Simulation summary

1. fcc Ta: LAK (remark: doubtful: it includes the strain energy of another functional's geometry) E − E(Cccm) 108.8 meV atom⁻¹